First-principles data

LC-ωPBE-D3(BJ)/SMD//B3LYP-D4 predicts that the cleavage of the SiF₂-Si backbond by OH⁻ in water on an edge of the H-capped Si10 cage model of Si(100) (associative pathway, 3 additional explicit waters, etchant concentration 1 mol/L) (remark: this method missed its lab check; rough, as its top isn't a saddle) has an overall free-energy barrier ΔG‡ (25 °C, largest climb from the reactants or any earlier minimum) of 44.1 kJ/mol and a log10 of the per-bond transition state theory rate in s⁻¹ at 25 °C in 1 M etchant of 5.1.
LC-ωPBE-D3(BJ)/SMD//B3LYP-D4 gives F⁻-induced Si–C bond rupture in Si(CH₂SiH₃)₂F-CH₂SiH₃ (a molecular model of SiC or SiCO) in aqueous media (associative pathway, 3 additional explicit waters, etchant concentration 1 mol/L) (remark: this method missed its lab check) an overall free-energy barrier ΔG‡ (25 °C, largest climb from the reactants or any earlier minimum) of 178.8 kJ/mol and a log10 of the per-bond transition state theory rate in s⁻¹ at 25 °C in 1 M etchant of -18.5.
DLPNO-CCSD(T)/CBS//B3LYP-D4 plus ωB97M-V/SMD solvation predicts that the aqueous cleavage of the Si-N bond of Si(OH)3-NH2 (a cluster model of silicon nitride) by NH2OH (by its O) (3 further explicit waters, etchant at 1 mol/L, an alternative to the lowest path found, associative path) (remark: this method missed its lab check; ωB97M-V's Si-N barriers are far below those from measured etch rates) has an overall free-energy barrier ΔG‡ (25 °C, largest climb from the reactants or any earlier minimum) of 68.3 kJ/mol.
LC-ωPBE-D3(BJ)/SMD//B3LYP-D4 gives the aqueous oxidation of the Si-Si bond of SiH2(OH)-SiH2PH2 (a cluster model of phosphorus-doped silicon) by peracetic acid (3 further explicit waters, etchant at 1 mol/L, multistep oxidation) (remark: this method missed its lab check) an overall free-energy barrier ΔG‡ (25 °C, largest climb from the reactants or any earlier minimum) of 100.0 kJ/mol and a log10 of the per-bond transition state theory rate in s⁻¹ at 25 °C in 1 M etchant of -4.7.
LC-ωPBE-D3(BJ)/SMD//B3LYP-D4 gives the reaction of HF with Si(OSiH₃)F₂–OSiH₃ (model compound for SiO₂) that cleaves the Si–O linkage in aqueous solution (associative pathway, 2 additional explicit waters, etchant concentration 1 mol/L) (remark: this method missed its lab check; rough, as its top isn't a saddle) an overall free-energy barrier ΔG‡ (25 °C, largest climb from the reactants or any earlier minimum) of 47.3 kJ/mol and a log10 of the per-bond transition state theory rate in s⁻¹ at 25 °C in 1 M etchant of 4.5.
PBE0-D3(BJ)/SMD//B3LYP-D4 predicts that the reaction of the HF₂⁻ ion with Ge(SiH₃)₂F-H (a cluster model of SiGe) in water that breaks the Ge-H bond (3 additional explicit water molecules, 1 M etchant, direct pathway without adduct formation) (remark: this method missed its lab check; ωB97M-V's barriers for Ge and SiGe are far above those from measured etch rates) has an overall free-energy barrier ΔG‡ (25 °C, largest climb from the reactants or any earlier minimum) of 120.7 kJ/mol and a log10 of the per-bond transition state theory rate in s⁻¹ at 25 °C in 1 M etchant of -8.4.
r²SCAN-D4/SMD//B3LYP-D4 predicts that the cleavage of the Si–O bond by aqueous OH⁻ in the Si(OH)₃-OSiF₃ cluster model of SiO₂ (associative pathway, 3 additional explicit waters, etchant concentration 1 mol/L) (remark: this method missed its lab check) has an overall free-energy barrier ΔG‡ (25 °C, largest climb from the reactants or any earlier minimum) of 50.9 kJ/mol and a log10 of the per-bond transition state theory rate in s⁻¹ at 25 °C in 1 M etchant of 3.9.
ωB97M-V/SMD//B3LYP-D4 gives the aqueous cleavage of the Hf-O bond of Hf(OH)3-OAl(OH)2(H2O) (a cluster model of doped or mixed HfO2) by OH⁻ (3 extra explicit H2O, [etchant] = 1 M, hydrolysis pathway) (remark: this method missed its lab check; the metal has fewer neighbors than in many solids, so may react far more easily than its film; the metal may hold too few waters; ωB97M-V's barriers on metals are below measured ones; forms with a further bridge, which can be much lower, were left out) an overall free-energy barrier ΔG‡ (25 °C, largest climb from the reactants or any earlier minimum) of 46.6 kJ/mol and a log10 of the per-bond transition state theory rate in s⁻¹ at 25 °C in 1 M etchant of 4.6.
ωB97M-V/C-PCM//B3LYP-D4 predicts that the Ge–Si bond-breaking reaction of water with Ge(SiH₃)(OH)₂-SiH₃ (a cluster mimicking SiGe) promoted by aqueous ethane-1,2-diamine (associative pathway, 3 additional explicit waters, etchant concentration 1 mol/L) (remark: this method missed its lab check; ωB97M-V's barriers for Ge and SiGe are far above those from measured etch rates) has an overall free-energy barrier ΔG‡ (25 °C, largest climb from the reactants or any earlier minimum) of 90.9 kJ/mol and a log10 of the per-bond transition state theory rate in s⁻¹ at 25 °C in 1 M etchant of -3.1.
r²SCAN-D4/SMD//B3LYP-D4 predicts that the aqueous cleavage of the Sb-O bond of Sb(OH)2-OSb(OH)2 (a cluster model of the native oxide of a III-V compound of Sb) by acid hydrolysis with H3O⁺ (associative pathway, 3 additional explicit waters, etchant concentration 1 mol/L) (remark: this method missed its lab check; probably too high, as the hydronium must stay beside the bond) has an overall free-energy barrier ΔG‡ (25 °C, largest climb from the reactants or any earlier minimum) of 15.6 kJ/mol and a log10 of the per-bond transition state theory rate in s⁻¹ at 25 °C in 1 M etchant of 10.1.
LC-ωPBE-D3(BJ)/SMD//B3LYP-D4 predicts that H₃PO₄-induced Si–C bond scission in Si(OSiH₃)₃–CH₃ (low-k OSG cluster model) in water (3 added explicit waters, c(etchant) = 1 mol/L, associative path instead of the lowest path located) (remark: this method missed its lab check) has an overall free-energy barrier ΔG‡ (25 °C, largest climb from the reactants or any earlier minimum) of 192.6 kJ/mol.
r²SCAN-D4/SMD//B3LYP-D4 gives the aqueous oxidation of the Si-Si bond of SiH2(OH)-Si(SiH3)(GeH3)2 (a cluster model of SiGe) by HO2⁻ (3 further explicit waters, etchant at 1 mol/L, multistep oxidation) (remark: this method missed its lab check) an overall free-energy barrier ΔG‡ (25 °C, largest climb from the reactants or any earlier minimum) of 32.9 kJ/mol and a log10 of the per-bond transition state theory rate in s⁻¹ at 25 °C in 1 M etchant of 7.0.
PBE0-D3(BJ)/SMD//B3LYP-D4 predicts that the aqueous cleavage of the In-N bond of In(OH)2(H2O)-NH2 (a cluster model of InN) by HF (3 further explicit waters, etchant at 1 mol/L, a path on which the metal first binds the new group) (remark: this method missed its lab check; the metal has fewer neighbors than in many solids, so may react far more easily than its film; the metal may hold too few waters; ωB97M-V's barriers on metals are below measured ones) has an overall free-energy barrier ΔG‡ (25 °C, largest climb from the reactants or any earlier minimum) of 47.4 kJ/mol and a log10 of the per-bond transition state theory rate in s⁻¹ at 25 °C in 1 M etchant of 4.5.
ωB97M-V/C-PCM//B3LYP-D4 predicts that the aqueous cleavage of the Si-C bond of Si(OH)F2-CH3 (a cluster model of a low-k organosilicate) by HF (3 further explicit waters, etchant at 1 mol/L, an alternative to the lowest path found, associative path) (remark: this method missed its lab check) has an overall free-energy barrier ΔG‡ (25 °C, largest climb from the reactants or any earlier minimum) of 152.7 kJ/mol.
PBE0-D3(BJ)/SMD//B3LYP-D4 predicts that H₂PO₄⁻-assisted hydrolysis of the Si–O bond in Si(OSiH₃)₂(OH)-OSiH₃ (SiO₂ cluster model) in aqueous solution (3 added explicit waters, c(etchant) = 1 mol/L, associative path instead of the lowest path located) (remark: this method missed its lab check) has an overall free-energy barrier ΔG‡ (25 °C, largest climb from the reactants or any earlier minimum) of 62.2 kJ/mol.
ωB97M-V/SMD//B3LYP-D4 predicts that the aqueous cleavage of the Sn-N bond of Sn(OH)3-NHSn(OH)3 (a cluster model of the oxidised surface of a nitride of Sn) by H3PO4 (3 further explicit waters, etchant at 1 mol/L, a path on which the metal first binds the new group) (remark: this method missed its lab check; rough, as its top isn't a saddle; the metal has fewer neighbors than in many solids, so may react far more easily than its film; the metal may hold too few waters; ωB97M-V's barriers on metals are below measured ones; forms with a further bridge, which can be much lower, were left out) has an overall free-energy barrier ΔG‡ (25 °C, largest climb from the reactants or any earlier minimum) of 61.2 kJ/mol and a log10 of the per-bond transition state theory rate in s⁻¹ at 25 °C in 1 M etchant of 2.1.
LC-ωPBE-D3(BJ)/SMD//B3LYP-D4 gives the wet-chemical oxidation of SiGe by aqueous peracetic acid as modeled at the Ge-H bond of the GeH(SiH₃)₂-H cluster (etchant conc. 1 M, single-step oxidation, 3 added explicit H₂O) (remark: this method missed its lab check; B3LYP-D4 and ωB97M-V disagree, so the saddle may be misplaced; ωB97M-V's barriers for Ge and SiGe are far above those from measured etch rates) an overall free-energy barrier ΔG‡ (25 °C, largest climb from the reactants or any earlier minimum) of 151.5 kJ/mol and a log10 of the per-bond transition state theory rate in s⁻¹ at 25 °C in 1 M etchant of -13.7.
ωB97M-V/C-PCM//B3LYP-D4 predicts that Ga(OH)₂(H₂O)–AsH₂ + H2O (aqueous Ga–As cleavage, GaAs cluster model) (1 further explicit water, in pure water, hydrolysis) (remark: this method missed its lab check; the metal has fewer neighbors than in many solids, so may react far more easily than its film; the metal may hold too few waters; ωB97M-V's barriers on metals are below measured ones) has an overall free-energy barrier ΔG‡ (25 °C, largest climb from the reactants or any earlier minimum) of 91.2 kJ/mol and a base-10 logarithm of the per-bond Eyring rate (s⁻¹) in neat water at 25 °C of -3.2.
r²SCAN-D4/SMD//B3LYP-D4 predicts that the aqueous cleavage of the Si-O bond of SiF3-OSi(OH)3 (a cluster model of SiO2) by HF with H3PO4 (3 further explicit waters, etchant at 1 mol/L, its parts already together, associative path) (remark: this method missed its lab check) has an overall free-energy barrier ΔG‡ (25 °C, largest climb from the reactants or any earlier minimum) of 28.3 kJ/mol and a log10 k (Eyring, per bond, k in s⁻¹, 25 °C, 1 M preassociated etchant) of 7.8.
r²SCAN-D4/SMD//B3LYP-D4 predicts that the aqueous cleavage of the Si-O bond of Si(CH3)3-OSi(OH)3 (a cluster model of a silylated oxide or low-k film) by NH3 (3 additional explicit water molecules, 1 M etchant, direct pathway without adduct formation) (remark: this method missed its lab check) has an overall free-energy barrier ΔG‡ (25 °C, largest climb from the reactants or any earlier minimum) of 104.6 kJ/mol and a log10 of the per-bond transition state theory rate in s⁻¹ at 25 °C in 1 M etchant of -5.5.
ωB97M-V/C-PCM//B3LYP-D4 gives the aqueous cleavage of the Si-O bond of Si(CH3)-O at a corner of the cage Si4O6, whose other corners bear H (a cluster model of a low-k organosilicate) by HF with H3O⁺ (3 further explicit waters, etchant at 1 mol/L, its parts already together, an alternative to the lowest path found, direct path with no adduct) (remark: this method missed its lab check) an overall free-energy barrier ΔG‡ (25 °C, largest climb from the reactants or any earlier minimum) of 88.8 kJ/mol.
LC-ωPBE-D3(BJ)/SMD//B3LYP-D4 gives Ti–O bond cleavage in Ti(OH)₃-OTi(OH)₃ (TiO₂ cluster model) by two HF molecules in aqueous solution (1 M pre-complexed etchant, +3 explicit H2O, new metal-ligand bond forms first) (remark: this method missed its lab check; the metal has fewer neighbors than in many solids, so may react far more easily than its film; the metal may hold too few waters; ωB97M-V's barriers on metals are below measured ones; forms with a further bridge, which can be much lower, were left out) an overall free-energy barrier ΔG‡ (25 °C, largest climb from the reactants or any earlier minimum) of 31.8 kJ/mol and a log10 k (Eyring, per bond, k in s⁻¹, 25 °C, 1 M preassociated etchant) of 7.2.
r²SCAN-D4/SMD//B3LYP-D4 gives the nucleophilic cleavage by F⁻ of the Si–N bond in the Si(NH₂)₂F-NHSiH₃ cluster model of Si3N4 in aqueous media (6 added explicit waters, c(etchant) = 1 mol/L, associative path instead of the lowest path located) (remark: this method missed its lab check; ωB97M-V's Si-N barriers are far below those from measured etch rates) an overall free-energy barrier ΔG‡ (25 °C, largest climb from the reactants or any earlier minimum) of 56.7 kJ/mol.
PBE0-D3(BJ)/SMD//B3LYP-D4 gives the aqueous cleavage of the Si-O bond of Si(CH3)-O at a corner of the cage Si4O6, whose other corners bear H (a cluster model of a low-k organosilicate) by HF2⁻ (associative pathway, 3 additional explicit waters, etchant concentration 1 mol/L) (remark: this method missed its lab check) an overall free-energy barrier ΔG‡ (25 °C, largest climb from the reactants or any earlier minimum) of 53.4 kJ/mol and a log10 of the per-bond transition state theory rate in s⁻¹ at 25 °C in 1 M etchant of 3.4.
LC-ωPBE-D3(BJ)/SMD//B3LYP-D4 predicts that the aqueous cleavage of the Si-Si bond of Si(AsH2)(SiH3)(OH)-SiH3 (a cluster model of silicon with arsenic) by HF (associative pathway, 3 additional explicit waters, etchant concentration 1 mol/L) (remark: this method missed its lab check) has an overall free-energy barrier ΔG‡ (25 °C, largest climb from the reactants or any earlier minimum) of 111.7 kJ/mol and a log10 of the per-bond transition state theory rate in s⁻¹ at 25 °C in 1 M etchant of -6.8.
r²SCAN-D4/SMD//B3LYP-D4 gives the aqueous cleavage of the Si-O bond of Si(OSiH3)2(OH)-OSiH3 (a cluster model of SiO2) by water (helped by acetic acid) (3 added explicit waters, c(etchant) = 1 mol/L, associative path instead of the lowest path located) (remark: this method missed its lab check) an overall free-energy barrier ΔG‡ (25 °C, largest climb from the reactants or any earlier minimum) of 75.8 kJ/mol.
r²SCAN-D4/SMD//B3LYP-D4 predicts that the aqueous cleavage of the Hf-O bond of Hf(OH)3-OAl(OH)2(H2O) (a cluster model of doped or mixed HfO2) by F⁻ (3 further explicit waters, etchant at 1 mol/L, a path on which the metal first binds the new group) (remark: this method missed its lab check; the metal has fewer neighbors than in many solids, so may react far more easily than its film; the metal may hold too few waters; ωB97M-V's barriers on metals are below measured ones; forms with a further bridge, which can be much lower, were left out) has an overall free-energy barrier ΔG‡ (25 °C, largest climb from the reactants or any earlier minimum) of 49.2 kJ/mol and a log10 of the per-bond transition state theory rate in s⁻¹ at 25 °C in 1 M etchant of 4.2.
PBE0-D3(BJ)/SMD//B3LYP-D4 gives the HF-assisted hydrolysis of the Si–Si bond in the silicon cluster model Si(SiH₃)F₂-SiH₃ in aqueous solution (3 added explicit waters, c(etchant) = 1 mol/L, associative path instead of the lowest path located) (remark: this method missed its lab check) an overall free-energy barrier ΔG‡ (25 °C, largest climb from the reactants or any earlier minimum) of 99.3 kJ/mol.
ωB97M-V/C-PCM//B3LYP-D4 predicts that the aqueous cleavage of the Si-O bond of SiF3-OSiH3 (a cluster model of SiO2) by water (helped by F⁻) (3 further explicit waters, etchant at 1 mol/L, an alternative to the lowest path found, associative path) (remark: this method missed its lab check; rough, as a constrained structure stands in for a saddle) has an overall free-energy barrier ΔG‡ (25 °C, largest climb from the reactants or any earlier minimum) of 73.3 kJ/mol.
ωB97M-V/C-PCM//B3LYP-D4 gives the aqueous cleavage of the Ti-N bond of Ti(OOH)(OH)2-NHTi(OH)3 (a cluster model of titanium nitride in peroxide) by HF2⁻ (with 3 extra explicit water molecules and 1 M etchant, route where the new group first attaches to the metal) (remark: this method missed its lab check; the metal has fewer neighbors than in many solids, so may react far more easily than its film; the metal may hold too few waters; ωB97M-V's barriers on metals are below measured ones; forms with a further bridge, which can be much lower, were left out) an overall free-energy barrier ΔG‡ (25 °C, largest climb from the reactants or any earlier minimum) of 21.5 kJ/mol and a log10 of the per-bond transition state theory rate in s⁻¹ at 25 °C in 1 M etchant of 9.0.
LC-ωPBE-D3(BJ)/SMD//B3LYP-D4 gives the oxidative reaction of CH3C(O)OOH with the Ge–Ge linkage of Ge(GeH₃)₃–GeH₃ (a molecular model of germanium) in aqueous medium (etchant conc. 1 M, single-step oxidation, 3 added explicit H₂O) (remark: this method missed its lab check; B3LYP-D4 and ωB97M-V disagree, so the saddle may be misplaced; ωB97M-V's barriers for Ge and SiGe are far above those from measured etch rates) an overall free-energy barrier ΔG‡ (25 °C, largest climb from the reactants or any earlier minimum) of 176.0 kJ/mol and a log10 of the per-bond transition state theory rate in s⁻¹ at 25 °C in 1 M etchant of -18.0.
PBE0-D3(BJ)/SMD//B3LYP-D4 predicts that the aqueous cleavage of the W-O bond of WO2(OH)-OWO2OH (a cluster model of WO3) by OH⁻ (3 further explicit waters, etchant at 1 mol/L, hydrolysis) (remark: this method missed its lab check; the metal has fewer neighbors than in many solids, so may react far more easily than its film; the metal may hold too few waters; ωB97M-V's barriers on metals are below measured ones; forms with a further bridge, which can be much lower, were left out) has an overall free-energy barrier ΔG‡ (25 °C, largest climb from the reactants or any earlier minimum) of 32.1 kJ/mol and a log10 of the per-bond transition state theory rate in s⁻¹ at 25 °C in 1 M etchant of 7.2.